Relaxed structures from a DFT study of these cases:
- Mg on Ga's site with added H near the interface of amorphous Al2O3 on β-Ga2O3(-201)
- Mg on Ga's site near the interface of amorphous Al2O3 on β-Ga2O3(-201)

They can include metastable forms and reference structures, such as a clean host or a free molecule. Learned potentials proposed many of the starting structures, and made any amorphous part.

A periodic cell (Al48Ga59MgO162, net moment 1 μB), relaxed in HSE06:
270
Lattice="10.5862 0 0 0.3246 10.5813 0 0 0 25.3893" pbc="T T T"
Al 0.459 9.939 0.023
Ga 5.966 8.687 0.113
Ga 3.67 6.662 0.213
Ga 9.871 2.256 0.347
Ga 7.831 0.147 0.418
Ga 1.682 4.239 0.436
O 3.369 4.858 0.815
O 5.442 6.945 0.77
O 7.602 9.08 1.024
O 0.982 2.672 1.073
O 0.393 5.518 1.067
O 4.76 9.955 1.103
O 9.591 0.469 1.171
O 3.88 1.91 1.237
O 6.201 4.016 1.158
O 8.388 6.135 1.166
O 6.648 1.433 1.261
O 2.608 7.692 1.29
O 10.484 8.495 1.314
O 1.844 10.428 1.315
O 8.811 3.385 1.413
Ga 6.447 5.89 2.01
Ga 4.334 3.764 2.078
Ga 2.07 1.604 2.225
Ga 1.033 7.192 2.246
Ga 8.685 8.03 2.181
Ga 3.211 9.28 2.158
Ga 5.065 0.795 2.411
Ga 7.265 2.899 2.475
Ga 9.374 4.948 2.475
Ga 10.838 10.111 2.623
O 2.755 3.217 3.148
O 4.928 5.318 3.111
O 7.109 7.368 3.139
O 3.312 0.39 3.294
O 5.501 2.523 3.334
O 9.89 6.717 3.262
O 7.662 4.635 3.355
O 2.068 6.032 3.426
O 4.282 8.191 3.415
O 1.478 8.835 3.409
O 9.248 9.457 3.442
O 0.618 1.081 3.474
O 6.45 10.259 3.509
O 8.32 1.766 3.6
O 10.518 3.929 3.565
Ga 3.777 6.5 3.948
Ga 5.981 8.54 4.007
Ga 10.004 2.266 4.144
Ga 1.655 4.359 4.064
Ga 7.788 0.104 4.157
Ga 3.191 0.523 5.15
Ga 9.765 6.875 5.136
Ga 5.382 2.633 5.194
Ga 7.565 4.756 5.202
Ga 1.377 8.958 5.248
O 4.892 0.947 5.722
O 7.074 3.074 5.75
O 9.266 5.202 5.718
O 0.859 7.28 5.741
O 3.065 9.434 5.741
O 4.229 3.83 5.936
O 1.499 4.486 5.928
O 6.417 5.95 5.936
O 3.671 6.607 5.859
O 8.616 8.051 5.948
O 5.863 8.703 5.894
O 7.683 0.25 5.998
O 2.065 1.715 5.963
O 9.873 2.385 5.992
O 10.791 10.164 5.985
Ga 4.854 5.367 6.919
Ga 7.066 7.48 6.937
Ga 4.093 8.351 6.923
Ga 0.502 1.138 6.98
Ga 8.104 2.019 7.015
Ga 2.676 3.257 6.97
Ga 10.293 4.14 6.979
Ga 1.901 6.238 6.969
Ga 9.231 9.588 6.991
Ga 6.253 10.475 6.983
O 5.288 7.111 7.939
O 9.312 0.775 8.004
O 6.537 1.446 8.002
O 0.919 2.907 7.989
O 8.732 3.567 7.998
O 3.111 5.031 7.977
O 0.335 5.666 7.978
O 2.535 7.799 7.969
O 7.447 9.227 7.998
O 4.705 9.874 7.994
O 1.544 0.067 8.197
O 3.731 2.193 8.193
O 5.897 4.324 8.212
O 8.08 6.415 8.213
O 10.263 8.513 8.21
Ga 3.233 0.52 8.745
Ga 5.402 2.652 8.794
Ga 7.589 4.746 8.802
Ga 9.776 6.842 8.801
Ga 1.359 8.975 8.779
Ga 5.295 7.128 9.769
Ga 9.208 0.904 9.865
Ga 0.791 3.045 9.855
Ga 2.949 5.161 9.856
Ga 7.34 9.375 9.868
O 0.313 1.361 10.396
O 2.505 3.453 10.375
O 4.665 5.568 10.429
O 6.888 7.677 10.419
O 9.032 9.811 10.416
O 3.142 0.611 10.605
O 8.053 2.113 10.633
O 10.213 4.229 10.631
O 1.774 6.303 10.609
O 4.126 8.401 10.596
O 1.239 9.141 10.613
O 6.191 10.576 10.65
O 5.3 2.765 10.657
O 7.47 4.883 10.666
O 9.653 6.983 10.659
Ga 1.354 0.262 11.613
Ga 6.509 1.544 11.645
Ga 3.525 2.437 11.66
Ga 8.68 3.659 11.662
Ga 5.706 4.524 11.724
Ga 0.278 5.765 11.672
Ga 7.916 6.622 11.726
Mg 2.358 7.859 11.734
Ga 10.09 8.734 11.669
Ga 4.648 10.1 11.738
O 1.98 1.819 12.604
O 8.505 8.19 12.649
O 10.707 10.29 12.631
O 4.733 1.197 12.739
O 6.933 3.293 12.74
O 4.131 3.957 12.662
O 6.34 6.066 12.695
O 2.925 9.668 12.663
O 9.715 2.577 12.84
O 9.117 5.4 12.774
O 0.601 7.519 12.809
O 5.67 8.892 12.807
O 7.517 0.455 12.851
O 1.307 4.677 12.856
O 3.51 6.822 12.944
Ga 9.222 0.899 13.355
Ga 0.826 3.001 13.388
Ga 7.354 9.357 13.41
Ga 2.975 5.162 13.458
Ga 5.169 7.249 13.483
Al 2.799 9.739 14.424
Al 4.673 1.217 14.549
Al 6.893 3.382 14.54
Al 9.149 5.489 14.597
Al 0.543 7.641 14.601
O 4.46 10.151 14.938
O 6.301 1.765 15.009
O 1.304 0.243 15.149
O 8.549 3.873 15.078
O 0.191 5.971 15.129
O 2.154 8.244 15.142
O 9.088 0.979 15.192
O 0.738 2.901 15.216
O 5.675 4.532 15.215
O 2.879 5.037 15.268
O 8.027 6.673 15.319
O 5.36 7.375 15.321
O 7.261 9.495 15.251
O 3.528 2.309 15.376
O 9.982 8.759 15.413
Al 6.45 6.068 15.924
Al 1.853 1.71 16.014
Al 7.315 0.677 16.116
Al 4.062 3.903 16.112
Al 9.649 2.731 16.212
Al 5.572 9.056 16.168
Al 10.505 10.357 16.174
Al 1.369 5.164 16.45
Al 8.463 8.297 16.434
Al 2.337 8.319 16.945
O 5.639 0.129 17.058
O 0.113 1.371 17.124
O 7.979 2.26 17.066
O 10.496 4.168 17.186
O 3.948 9.047 17.25
O 8.716 10.208 17.241
O 1.51 6.794 17.345
O 6.759 8.087 17.343
O 2.664 4.193 17.441
O 6.935 5.251 17.398
O 1.04 9.459 17.453
O 2.604 1.03 17.55
O 5.099 3.525 17.674
O 9.312 7.195 17.712
Al 4.091 0.134 17.914
Al 6.98 3.406 18.086
Al 1.078 0.424 18.286
Al 8.211 5.948 18.366
Al 3.819 4.121 18.735
Al 0.334 7.423 18.691
Al 7.789 0.537 18.82
Al 10.219 4.106 18.914
O 8.468 4.258 18.977
Al 6.63 8.272 19.114
O 6.624 1.917 19.166
O 10.701 5.746 19.556
O 2.103 7.904 19.635
O 4.365 0.441 19.663
O 4.175 5.565 19.675
O 7.479 6.805 19.724
O 4.923 8.342 19.71
O 7.545 9.633 19.71
O 9.134 0.685 19.897
O 0.456 2.875 19.863
O 10.304 8.585 19.923
O 1.158 0.175 19.956
O 3.482 2.94 20.004
Al 3.609 7.179 20.121
Al 5.213 2.065 20.278
Al 1.932 3.066 20.82
Al 1.229 9.106 20.844
Al 4.41 9.713 20.793
Al 10.519 1.274 20.904
Al 9.058 9.604 20.865
O 5.804 3.717 20.976
Al 5.026 5.298 21.347
Al 0.32 5.817 21.304
Al 7.984 6.494 21.396
O 1.659 4.657 21.669
O 9.234 5.234 21.838
O 4.091 6.864 21.804
O 2.912 9.427 21.765
O 8.645 8.028 21.921
O 10.596 10.239 21.92
O 5.402 1.472 21.973
O 1.563 1.826 21.956
O 0.898 7.314 22.005
O 6.405 6.24 22.078
O 5.536 9.32 22.084
O 9.487 2.206 22.243
O 8.141 10.535 22.331
Al 6.156 0.066 22.748
Al 5.601 3.132 22.762
O 4.283 4.408 22.77
Al 5.481 7.647 22.822
Al 8.882 3.733 22.901
Al 9.26 0.642 23.214
Al 2.641 4.759 23.167
O 7.185 3.693 23.493
Al 3.1 9.409 23.553
Al 1.728 1.72 23.677
Al 0.972 7.369 23.734
Al 8.622 8.301 23.664
O 6.914 7.972 23.984
O 3.046 0.532 24.101
O 2.048 3.41 24.147
O 2.19 6.132 24.214
O 9.858 7.045 24.241
O 4.263 8.16 24.185
O 1.524 8.949 24.262
O 0.232 1.026 24.359
O 5.266 2.413 24.407
O 9.737 4.151 24.412
O 9.414 9.727 24.404
O 6.186 10.497 24.501
O 8.255 1.669 24.683
Al 4.483 0.97 25.143
Al 6.813 2.872 25.146
Al 9.578 5.661 25.297

A periodic cell (Al48Ga59MgO162, charge +1), relaxed in HSE06:
270
Lattice="10.5862 0 0 0.3246 10.5813 0 0 0 25.3893" pbc="T T T"
Al 0.447 9.941 0.032
Ga 5.951 8.694 0.123
Ga 3.658 6.668 0.229
Ga 7.814 0.157 0.428
Ga 9.859 2.256 0.357
Ga 1.673 4.236 0.456
O 3.362 4.864 0.797
O 5.431 6.952 0.762
O 7.602 9.077 1.003
O 0.975 2.661 1.06
O 0.39 5.517 1.06
O 4.75 9.967 1.098
O 9.578 0.473 1.161
O 6.641 1.45 1.248
O 3.872 1.918 1.241
O 6.188 4.028 1.158
O 8.382 6.139 1.159
O 2.591 7.708 1.28
O 10.476 8.501 1.303
O 1.83 10.434 1.312
O 8.787 3.397 1.388
Ga 6.436 5.897 2.012
Ga 4.326 3.773 2.081
Ga 2.06 1.609 2.236
Ga 8.677 8.034 2.183
Ga 3.198 9.286 2.168
Ga 1.026 7.202 2.254
Ga 5.048 0.806 2.427
Ga 7.254 2.911 2.483
Ga 9.359 4.958 2.48
Ga 10.831 10.118 2.629
O 2.738 3.232 3.133
O 4.916 5.327 3.103
O 7.099 7.376 3.127
O 3.3 0.394 3.297
O 5.493 2.532 3.332
O 9.883 6.725 3.256
O 7.653 4.643 3.357
O 2.064 6.037 3.417
O 4.278 8.192 3.405
O 1.472 8.842 3.408
O 9.237 9.465 3.431
O 0.605 1.091 3.469
O 10.51 3.93 3.549
O 6.449 10.26 3.491
O 8.317 1.77 3.586
Ga 3.771 6.505 3.958
Ga 5.974 8.544 4.01
Ga 1.642 4.369 4.065
Ga 7.78 0.112 4.156
Ga 9.994 2.274 4.153
Ga 9.756 6.877 5.138
Ga 3.195 0.518 5.164
Ga 5.38 2.645 5.198
Ga 7.56 4.763 5.212
Ga 1.379 8.953 5.255
O 4.901 0.952 5.7
O 7.079 3.074 5.741
O 9.269 5.198 5.711
O 0.856 7.273 5.728
O 3.071 9.424 5.736
O 4.227 3.839 5.937
O 1.493 4.483 5.926
O 6.412 5.957 5.943
O 3.666 6.605 5.859
O 8.611 8.052 5.947
O 5.867 8.707 5.888
O 7.689 0.255 5.994
O 2.063 1.712 5.964
O 9.872 2.387 5.997
O 10.793 10.164 5.984
Ga 4.852 5.382 6.938
Ga 4.098 8.35 6.941
Ga 0.504 1.134 6.987
Ga 8.106 2.026 7.02
Ga 2.679 3.254 6.969
Ga 10.288 4.139 6.987
Ga 1.898 6.233 6.958
Ga 7.052 7.487 6.953
Ga 9.233 9.585 6.988
Ga 6.259 10.482 6.972
O 2.514 7.792 7.946
O 9.316 0.777 8.007
O 6.541 1.448 7.994
O 0.918 2.905 7.995
O 8.725 3.577 8.003
O 3.107 5.023 7.974
O 0.337 5.665 7.981
O 5.279 7.123 7.962
O 7.456 9.228 7.99
O 4.709 9.902 7.955
O 1.547 0.065 8.209
O 3.728 2.19 8.195
O 5.894 4.319 8.206
O 8.086 6.42 8.208
O 10.269 8.518 8.214
Ga 3.24 0.51 8.758
Ga 5.403 2.648 8.787
Ga 7.575 4.762 8.804
Ga 9.776 6.847 8.794
Ga 1.373 8.97 8.792
Ga 2.985 5.135 9.85
Ga 5.191 7.243 9.832
Ga 9.215 0.892 9.868
Ga 0.804 3.034 9.86
Ga 7.359 9.346 9.859
O 0.319 1.353 10.418
O 2.515 3.442 10.392
O 4.683 5.575 10.42
O 6.887 7.658 10.412
O 9.044 9.797 10.425
O 3.145 0.643 10.613
O 5.316 2.761 10.65
O 1.795 6.276 10.613
O 4.07 8.464 10.567
O 1.218 9.133 10.623
O 6.211 10.554 10.631
O 8.061 2.09 10.652
O 10.228 4.214 10.651
O 7.482 4.873 10.671
O 9.664 6.968 10.655
Ga 1.374 0.248 11.626
Ga 6.494 1.514 11.643
Ga 4.64 9.961 11.617
Ga 3.547 2.392 11.658
Ga 8.679 3.644 11.661
Ga 5.708 4.519 11.702
Ga 0.281 5.764 11.683
Ga 7.911 6.614 11.711
Mg 2.455 7.868 11.669
Ga 10.114 8.718 11.667
O 1.992 1.806 12.634
O 4.756 1.173 12.716
O 6.941 3.29 12.743
O 4.145 3.935 12.663
O 6.346 6.05 12.708
O 8.524 8.171 12.653
O 2.924 9.671 12.671
O 10.718 10.277 12.652
O 9.121 5.391 12.785
O 0.623 7.497 12.795
O 7.521 0.449 12.865
O 9.714 2.58 12.864
O 1.31 4.674 12.871
O 5.679 8.904 12.856
O 3.498 6.809 12.983
Ga 9.226 0.895 13.344
Ga 0.832 2.993 13.383
Ga 7.368 9.344 13.4
Ga 2.991 5.137 13.451
Ga 5.172 7.248 13.465
Al 2.826 9.723 14.416
Al 4.693 1.203 14.505
Al 6.902 3.367 14.53
Al 9.163 5.468 14.599
Al 0.567 7.621 14.577
O 6.314 1.751 15.021
O 4.479 10.153 14.975
O 8.552 3.853 15.115
O 0.206 5.957 15.139
O 2.175 8.228 15.138
O 1.322 0.208 15.178
O 9.1 0.968 15.196
O 0.754 2.876 15.221
O 5.682 4.506 15.238
O 2.889 5.008 15.268
O 8.045 6.654 15.338
O 5.373 7.362 15.32
O 7.286 9.481 15.257
O 3.554 2.287 15.372
O 10.011 8.738 15.409
Al 6.455 6.056 15.918
Al 1.887 1.695 15.998
Al 7.347 0.649 16.079
Al 4.08 3.878 16.099
Al 9.674 2.704 16.215
Al 5.598 9.036 16.16
Al 10.527 10.335 16.16
Al 1.389 5.146 16.436
Al 8.483 8.279 16.416
Al 2.366 8.3 16.922
O 5.702 0.107 17.114
O 0.12 1.342 17.133
O 7.992 2.203 17.12
O 10.526 4.15 17.194
O 8.749 10.173 17.231
O 6.776 8.068 17.346
O 3.968 9.035 17.256
O 2.7 4.175 17.437
O 6.932 5.247 17.406
O 1.551 6.774 17.352
O 2.627 1.018 17.548
O 1.053 9.417 17.483
O 5.132 3.484 17.715
O 9.336 7.199 17.716
Al 4.117 0.122 17.905
Al 7.007 3.416 18.088
Al 1.109 0.409 18.267
Al 8.21 5.965 18.362
Al 7.757 0.51 18.734
Al 3.837 4.121 18.743
Al 0.367 7.429 18.661
Al 10.23 4.126 18.915
O 8.479 4.27 18.973
Al 6.618 8.274 19.108
O 6.652 1.912 19.213
O 10.701 5.775 19.56
O 4.363 0.453 19.66
O 4.164 5.577 19.671
O 7.483 6.82 19.725
O 2.06 7.913 19.66
O 4.907 8.352 19.706
O 7.538 9.641 19.701
O 1.099 0.195 19.95
O 9.113 0.699 19.885
O 0.446 2.897 19.886
O 10.258 8.635 19.916
O 3.471 2.951 20.018
Al 3.588 7.19 20.118
Al 5.188 2.072 20.29
Al 1.926 3.099 20.838
Al 4.412 9.723 20.794
Al 10.539 1.311 20.939
Al 1.22 9.124 20.887
Al 8.983 9.613 20.923
O 5.79 3.723 20.968
Al 5.01 5.313 21.346
Al 0.307 5.833 21.31
Al 7.966 6.504 21.401
O 1.65 4.687 21.68
O 9.221 5.252 21.833
O 4.072 6.881 21.799
O 2.9 9.458 21.76
O 8.625 8.046 21.934
O 10.565 10.259 21.908
O 5.372 1.483 21.979
O 1.544 1.842 21.963
O 0.853 7.367 21.987
O 6.386 6.252 22.072
O 5.537 9.329 22.077
O 9.46 2.216 22.215
O 7.792 0 22.307
Al 6.132 0.084 22.759
Al 5.586 3.14 22.776
O 4.27 4.414 22.758
Al 5.463 7.659 22.829
Al 8.863 3.75 22.901
Al 9.234 0.659 23.237
Al 2.635 4.776 23.184
O 7.172 3.702 23.49
Al 3.093 9.429 23.564
Al 1.721 1.734 23.696
Al 0.958 7.389 23.734
Al 8.609 8.282 23.702
O 6.898 7.972 23.982
O 3.039 0.548 24.101
O 2.039 3.424 24.148
O 2.181 6.164 24.192
O 9.85 7.036 24.235
O 4.253 8.18 24.177
O 1.507 8.971 24.245
O 0.214 1.036 24.344
O 5.26 2.418 24.411
O 9.733 4.155 24.393
O 9.399 9.729 24.385
O 6.178 10.502 24.501
O 8.247 1.668 24.663
Al 4.477 0.974 25.16
Al 6.806 2.88 25.162
Al 9.574 5.652 25.302

A periodic cell (Al48Ga59HMgO162), relaxed in r2SCAN:
271
Lattice="10.5862 0 0 0.3246 10.5813 0 0 0 25.3893" pbc="T T T"
Al 0.46 9.935 0.025
Ga 5.968 8.68 0.123
Ga 3.677 6.656 0.214
Ga 9.878 2.254 0.342
Ga 7.827 0.142 0.414
Ga 1.689 4.235 0.441
O 3.377 4.854 0.821
O 5.446 6.939 0.783
O 7.604 9.075 1.034
O 0.983 2.671 1.085
O 0.396 5.514 1.071
O 4.763 9.95 1.101
O 9.591 0.467 1.176
O 3.881 1.91 1.235
O 6.204 4.016 1.159
O 8.386 6.13 1.159
O 6.652 1.43 1.262
O 2.608 7.69 1.28
O 10.486 8.489 1.306
O 1.848 10.427 1.31
O 8.809 3.382 1.402
Ga 6.456 5.878 2.016
Ga 4.34 3.758 2.083
Ga 2.077 1.599 2.225
Ga 1.037 7.183 2.241
Ga 8.69 8.02 2.181
Ga 3.211 9.273 2.16
Ga 5.069 0.788 2.413
Ga 7.271 2.89 2.478
Ga 9.383 4.94 2.472
Ga 10.841 10.108 2.625
O 4.938 5.305 3.125
O 7.12 7.355 3.15
O 2.764 3.205 3.16
O 3.317 0.383 3.292
O 5.505 2.518 3.333
O 9.894 6.71 3.256
O 7.668 4.628 3.35
O 2.07 6.024 3.419
O 4.285 8.185 3.408
O 1.486 8.828 3.403
O 0.631 1.07 3.485
O 9.258 9.442 3.452
O 6.456 10.253 3.506
O 8.328 1.758 3.597
O 10.523 3.922 3.564
Ga 3.78 6.494 3.945
Ga 5.985 8.532 4.003
Ga 10.012 2.257 4.147
Ga 1.661 4.352 4.069
Ga 7.795 0.094 4.156
Ga 3.184 0.528 5.146
Ga 9.759 6.875 5.128
Ga 5.377 2.633 5.191
Ga 7.563 4.753 5.197
Ga 1.371 8.957 5.243
O 4.888 0.948 5.72
O 7.072 3.071 5.75
O 9.264 5.2 5.718
O 0.853 7.277 5.736
O 3.06 9.437 5.736
O 4.215 3.832 5.921
O 1.491 4.488 5.93
O 6.406 5.953 5.909
O 3.662 6.607 5.852
O 8.609 8.057 5.93
O 5.859 8.708 5.886
O 7.68 0.254 5.996
O 2.055 1.722 5.954
O 9.869 2.386 5.993
O 10.783 10.168 5.973
Ga 4.849 5.364 6.903
Ga 7.064 7.478 6.918
Ga 4.084 8.354 6.915
Ga 0.5 1.135 6.982
Ga 8.102 2.015 7.012
Ga 2.672 3.255 6.973
Ga 10.29 4.139 6.978
Ga 1.895 6.237 6.964
Ga 9.228 9.586 6.988
Ga 6.249 10.472 6.977
O 5.288 7.108 7.907
O 9.314 0.771 8.001
O 6.54 1.436 8.01
O 0.918 2.903 7.989
O 8.735 3.558 8.007
O 3.11 5.027 7.974
O 0.336 5.659 7.988
O 2.53 7.791 7.961
O 7.448 9.221 7.988
O 4.711 9.865 7.994
O 1.543 0.062 8.195
O 3.727 2.186 8.19
O 5.894 4.321 8.195
O 8.075 6.41 8.196
O 10.259 8.51 8.203
Ga 3.236 0.508 8.748
Ga 5.4 2.65 8.789
Ga 7.586 4.742 8.797
Ga 9.768 6.84 8.797
Ga 1.36 8.966 8.779
Ga 5.305 7.133 9.724
Ga 9.2 0.914 9.861
Ga 0.786 3.054 9.852
Ga 2.946 5.171 9.852
Ga 7.334 9.376 9.855
O 0.306 1.37 10.4
O 2.501 3.46 10.377
O 4.673 5.568 10.411
O 6.898 7.672 10.401
O 9.018 9.822 10.415
O 3.134 0.605 10.607
O 8.037 2.118 10.625
O 10.197 4.237 10.619
O 1.765 6.312 10.611
O 1.2 9.156 10.609
O 6.174 10.563 10.642
O 5.292 2.765 10.652
O 7.458 4.889 10.662
O 9.642 6.991 10.656
O 4.143 8.3 10.691
H 4.244 7.707 11.47
Ga 1.347 0.272 11.611
Ga 6.492 1.537 11.642
Ga 3.523 2.431 11.653
Ga 8.666 3.66 11.659
Ga 5.701 4.53 11.711
Ga 0.259 5.765 11.665
Ga 7.905 6.631 11.719
Mg 2.261 7.888 11.746
Ga 10.064 8.751 11.665
Ga 4.639 10.058 11.72
O 1.98 1.824 12.612
O 10.701 10.294 12.642
O 4.729 1.189 12.728
O 6.926 3.298 12.736
O 4.13 3.963 12.66
O 6.334 6.071 12.702
O 8.498 8.193 12.656
O 2.905 9.665 12.664
O 7.514 0.464 12.849
O 9.714 2.591 12.839
O 9.107 5.405 12.769
O 0.579 7.525 12.815
O 1.306 4.695 12.851
O 3.538 6.851 12.909
O 5.672 8.899 12.859
Ga 9.22 0.913 13.357
Ga 0.829 3.016 13.388
Ga 2.98 5.184 13.44
Ga 7.357 9.368 13.425
Ga 5.194 7.247 13.546
Al 2.791 9.751 14.425
Al 4.666 1.222 14.537
Al 6.886 3.389 14.535
Al 9.136 5.498 14.594
Al 0.534 7.649 14.607
O 6.294 1.772 15.008
O 4.45 10.162 14.951
O 1.296 0.26 15.149
O 8.541 3.88 15.078
O 10.766 5.976 15.128
O 2.154 8.248 15.141
O 9.082 0.994 15.194
O 0.738 2.929 15.219
O 5.671 4.546 15.213
O 2.882 5.066 15.254
O 8.01 6.683 15.319
O 7.257 9.502 15.267
O 3.522 2.324 15.358
O 5.333 7.371 15.372
O 9.976 8.769 15.414
Al 1.853 1.73 16.014
Al 6.446 6.069 15.951
Al 7.307 0.688 16.123
Al 4.06 3.915 16.094
Al 9.64 2.743 16.214
Al 5.564 9.07 16.186
Al 10.501 10.367 16.176
Al 1.357 5.167 16.438
Al 8.459 8.307 16.443
Al 2.339 8.322 16.948
O 5.64 0.144 17.071
O 0.108 1.386 17.128
O 7.973 2.266 17.073
O 10.479 4.181 17.188
O 8.719 10.213 17.245
O 1.509 6.795 17.34
O 3.945 9.06 17.265
O 2.65 4.185 17.424
O 6.939 5.248 17.417
O 6.757 8.094 17.354
O 1.041 9.467 17.453
O 2.603 1.051 17.553
O 5.095 3.521 17.662
O 9.314 7.195 17.71
Al 4.087 0.153 17.924
Al 6.976 3.406 18.1
Al 1.077 0.436 18.29
Al 8.225 5.942 18.38
Al 3.81 4.117 18.72
Al 0.335 7.425 18.691
Al 7.793 0.541 18.825
Al 10.223 4.1 18.92
O 8.471 4.25 19.001
Al 6.629 8.272 19.125
O 6.622 1.915 19.175
O 10.707 5.745 19.556
O 2.099 7.901 19.632
O 4.363 0.444 19.674
O 4.175 5.56 19.662
O 7.485 6.807 19.731
O 4.923 8.339 19.717
O 7.543 9.637 19.717
O 9.145 0.69 19.893
O 0.47 2.868 19.859
O 10.298 8.585 19.925
O 1.169 0.169 19.959
O 3.489 2.94 20
Al 3.607 7.174 20.115
Al 5.212 2.065 20.283
Al 1.943 3.065 20.823
Al 4.409 9.711 20.8
Al 10.53 1.273 20.904
Al 1.229 9.101 20.853
Al 9.056 9.605 20.87
O 5.815 3.718 20.974
Al 5.03 5.296 21.341
Al 0.329 5.819 21.304
Al 7.988 6.494 21.403
O 1.666 4.656 21.672
O 9.243 5.238 21.842
O 4.087 6.859 21.803
O 2.912 9.424 21.773
O 8.644 8.033 21.931
O 10.6 10.239 21.924
O 5.394 1.473 21.981
O 1.576 1.82 21.958
O 0.903 7.322 22.005
O 6.407 6.236 22.081
O 5.542 9.314 22.089
O 9.499 2.209 22.238
O 8.143 10.552 22.32
Al 6.159 0.067 22.748
Al 5.61 3.134 22.766
O 4.291 4.407 22.77
Al 5.481 7.638 22.828
Al 8.894 3.734 22.897
Al 9.26 0.645 23.215
Al 2.649 4.755 23.173
O 7.196 3.703 23.494
Al 3.102 9.406 23.561
Al 1.739 1.715 23.681
Al 0.976 7.366 23.737
Al 8.624 8.286 23.68
O 6.915 7.958 23.996
O 3.056 0.527 24.105
O 2.062 3.402 24.154
O 2.191 6.127 24.218
O 9.863 7.036 24.243
O 4.265 8.153 24.191
O 1.524 8.948 24.264
O 0.238 1.023 24.36
O 5.275 2.417 24.411
O 9.758 4.14 24.41
O 9.411 9.724 24.404
O 6.202 10.495 24.504
O 8.259 1.667 24.676
Al 4.492 0.97 25.144
Al 6.824 2.88 25.148
Al 9.581 5.651 25.296
